{"compound": "Pm2Pd6B", "space_group": "P4/mmm", "method": "r2SCAN meta-GGA", "ΔHf [eV/atom]": -0.76}
{"compound": "monoclinic ordered Cs0.5K0.5TaSe3", "space_group": "Cm", "method": "r²SCAN+rVV10", "ΔHf [eV/atom]": -1.13}
{"compound": "trigonal Zr3PdPt2Sn3", "space_group": "P3m1", "method": "GGA-PBE", "density [g/cm^3]": 9.49, "E_hull (compound itself excluded from the hull) [meV per atom]": 0, "E_coh per atom [eV/atom]": 5.71}
{"compound": "cubic Cr2TiO4", "space_group": "Fd-3m", "system": "element: Ti", "method": "PBEsol+U+V", "average U value from linear response theory [eV]": 5.93, "mean linear-response V (metal–ligand) [eV]": 1.31, "fraction of d character at the top of the valence band in PBEsol+U+V [%]": 82}
{"compound": "rhombohedral Ba2AcBiO6", "space_group": "R-3", "method": "r2SCAN meta-GGA", "magnetization M [μ_B/atom]": 0.00}
{"compound": "K3PS4", "space_group": "I-43m", "method": "HSE06 hybrid DFT", "theoretical bandgap energy [eV]": 3.90}
{"compound": "hexagonal Hg3BeTe2Cl4", "space_group": "P63mc", "method": "r²SCAN+rVV10", "ΔHf [eV/atom]": -0.88}
{"compound": "tetragonal K3ZnH5", "space_group": "I4/mcm", "method": "GGA-PBE", "magnetization M [μ_B/atom]": 0.00}
{"compound": "tetragonal AgCd2GaTe4", "space_group": "I-42m", "method": "HSE06 hybrid DFT", "theoretical bandgap energy [eV]": 1.34}
{"compound": "tetragonal Fe2V4O13", "space_group": "P-4", "method": "r²SCAN+U", "ΔHf [eV/atom]": -2.10}
{"compound": "orthorhombic CdClF", "space_group": "Imma", "method": "AFQMC on cohesion (with the RPA's size correction)", "atomisation energy per atom calculated with AFQMC [eV/atom]": 2.97, "relative correlation contribution to the cohesive energy [%]": 30}
{"compound": "Li2La2Ge3", "space_group": "Cmcm", "method": "r2SCAN meta-GGA", "density [g/cm^3]": 5.56, "E_hull (compound itself excluded from the hull) [meV per atom]": -10, "E_coh per atom [eV/atom]": 4.05, "electronic density of states at the Fermi level N(EF) [per eV per atom]": 0.16}
{"compound": "YOsIrB2", "space_group": "F222", "system": "no spin", "method": "r2SCAN meta-GGA", "bulk elastic modulus [GPa]": 209}
{"compound": "filled skutterudite ThFe4P12", "system": "gap: HSE06, wavelength: 589, thickness: 500", "method": "r²SCAN with independent particles and HSE06's gap, where absorption reaches 1 per μm", "remark": "by direct transitions alone, 1.00 eV above the indirect gap", "optical absorption edge taken at α = 1 μm⁻¹ [eV]": 2.08}
{"compound": "CsYMnS3", "space_group": "Cmcm", "method": "r²SCAN+rVV10", "site magnetic moment (max.) [μ_B]": 4.00, "magnetisation μ0M [T]": 0.00, "energy advantage of parallel spin alignment over the best alternative arrangement [meV per magnetic atom]": -84}
{"compound": "hexagonal Ta2GeC", "space_group": "P63/mmc", "method": "GGA-PBE", "density [g/cm^3]": 12.93, "E_hull (compound itself excluded from the hull) [meV per atom]": -13, "E_coh per atom [eV/atom]": 7.46, "electronic density of states at the Fermi level N(EF) [per eV per atom]": 0.33}
{"compound": "trigonal LiMnTe2", "space_group": "P-3m1", "method": "r2SCAN meta-GGA", "atomic volume [Å³/atom]": 24.0}
{"compound": "La5Co3Te4", "space_group": "R-3m", "method": "r2SCAN meta-GGA", "site magnetic moment (max.) [μ_B]": 1.41, "magnetisation μ0M [T]": 0.08, "absolute DOS spin polarization at EF [%]": 18, "energy advantage of parallel spin alignment over the best alternative arrangement [meV per magnetic atom]": 1}
{"compound": "monoclinic Li2HfO3", "space_group": "C2/c", "method": "HSE06 hybrid DFT", "theoretical minimum direct energy gap [eV]": 6.13, "density [g/cm^3]": 6.65, "E_hull (compound itself excluded from the hull) [meV per atom]": 5, "experiment": "Li2HfO3 (Cc): density 6.54 g/cm³ (directly measured, not X-ray density)"}
{"compound": "RbEu(CO3)2", "space_group": "R-3", "method": "r2SCAN meta-GGA", "ΔHf [eV/atom]": -2.11}
{"compound": "orthorhombic ordered CuNI0.5Br0.5", "space_group": "Pmn21", "method": "r2SCAN meta-GGA", "magnetization M [μ_B/atom]": 0.00}
{"compound": "orthorhombic GdLuO3", "space_group": "Pnma", "method": "GGA-PBE", "density [g/cm^3]": 8.98, "E_hull (compound itself excluded from the hull) [meV per atom]": 62, "E_coh per atom [eV/atom]": 6.87}
{"compound": "Bi2O3", "space_group": "Cmc21", "method": "optB86b-vdW", "magnetization M [μ_B/atom]": 0.00}
{"compound": "GaTaO4", "space_group": "Cmmm", "method": "r2SCAN meta-GGA", "ΔHf [eV/atom]": -2.66}